Simulation summary

rev-vdW-DF2 gives solid Mn2(C7H12N3)2(C5H5)2 (C7H12N3 has SMILES C1CN=C2[N-]CCCN2C1) (P1̄ molecular crystal with 1 formula unit in the primitive unit cell) (remark: the crystal's bond lengths may be wrong, to judge by measurements) a D_calc of 1.440 g/cc and a wavenumber of the lowest-lying optical phonon at the Brillouin zone center of 31 1/cm. DFT (PBEsol) gives randomly placed W atoms on Al sites in Al (space group Fm-3m) (12.0 per 100 lattice sites) a D_calc of 4.86 g/cc and a volume change relative to the perfect crystal with the same number of lattice sites (uncertainty at least 0.5 percentage points) of -3.3 %. DFT (PBEsol) predicts that Ti₇₂B₁₈N₁₀ in amorphous form (melt-quench model) (remark: a learned potential made the glass) has a mass density (ρm) of 4.71 g/cc. DFT (PBEsol) gives randomly distributed substitutional Pd on Mo sites in Mo (molybdenum) (space group Im3̄m) (c = 3.0/100 per lattice site) a D_calc of 10.5 g/cc and a volume change relative to the perfect crystal with the same number of lattice sites (uncertainty at least 0.5 percentage points) of -0.2 %. r2SCAN+rVV10 gives polar orthorhombic (Pca21) Hf0.5Zr0.5O2 with Sn on 6.25% of the cation sites ((111) film at -2% biaxial strain, one quasi-random Hf15Zr15Sn2O64 cell) a density (ρ) of 8.423 g/cc and an effective polar phonon frequency of 324 1/cm. r2SCAN+rVV10 gives P21/c HfO₂ with S substituting for 1.56% of the anions (Hf₃₂O₆₃S cell at its equilibrium lattice parameters) a density (ρ) of 10.204 g/cc and an effective polar phonon frequency of 339 1/cm. rev-vdW-DF2 predicts that solid Hf(C11H19O4)2(NMe2)2 (C11H19O4 has SMILES CC(C)(C)OC(=O)C=C([O-])OC(C)(C)C) (molecular solid, space group: P1̄, formula units per primitive cell: 4, packing: hypothetical, from the Ti analog) has a D_calc of 1.404 g/cc. r2SCAN+rVV10 predicts that ZrO₂ in the tetragonal P42/nmc structure with La replacing 3.12% of the cations and H replacing 1.56% of the anions (fully relaxed, single Zr₃₁LaO₆₃H SQS) has a density (ρ) of 6.081 g/cc and an effective polar phonon frequency of 191 1/cm. r2SCAN+rVV10 predicts that wurtzite-type Zn₀.₆₇Mg₀.₃₃O containing Si at 2.08% of cation sites and charge-balancing cation vacancies at 2.08% of cation sites (fully relaxed, single Zn₃₀Mg₁₆SiO₄₈ SQS) has a density (ρ) of 4.661 g/cc, an effective polar phonon frequency (⊥ c) of 422 1/cm and an effective polar phonon frequency (∥ c) of 393 1/cm. r2SCAN+rVV10 gives tetragonal Hf₀.₅Zr₀.₅O₂:Ge,Ce (P42/nmc, 3.12% Ge and 3.12% Ce relative to all cations) (fully relaxed, single Hf₁₅Zr₁₅GeCeO₆₄ SQS) a density (ρ) of 8.203 g/cc and an effective polar phonon frequency of 195 1/cm. r2SCAN+rVV10 gives (Y, Mo) co-doped monoclinic ZrO₂ (P21/c) with 6.25% Y and 3.12% Mo on the cation sites (fully relaxed, single Zr₂₉Y₂MoO₆₄ SQS) a density (ρ) of 5.812 g/cc and an effective polar phonon frequency of 341 1/cm. DFT (PBEsol) predicts that randomly distributed substitutional Mg on Ti sites in TiSi₂ (titanium disilicide) (space group Fddd) (36% of Ti sites, equivalent to 11.9 per 100 total lattice sites) has a D_calc of 3.64 g/cc and a volume change relative to the perfect crystal with the same number of lattice sites (uncertainty at least 0.5 percentage points) of 5.4 %. DFT (PBEsol) predicts that antisite disorder in RhSi (space group Pnma) (long-range order parameter 0.50, where 1 is ordered and 0 random) (remark: the lattice partly rebuilt itself on relaxing; a cell changed shape, which a film might not allow; not fully relaxed) has a D_calc of 7.79 g/cc and a volume change relative to the perfect crystal with the same number of lattice sites (uncertainty at least 0.5 percentage points) of 3.4 %. r2SCAN+rVV10 gives wurtzite ZnO with 8.33% Li and 8.33% Y on the cation sublattice (fully relaxed, single Zn₄₀Li₄Y₄O₄₈ SQS) a density (ρ) of 5.437 g/cc, an effective polar phonon frequency (⊥ c) of 382 1/cm and an effective polar phonon frequency (∥ c) of 312 1/cm.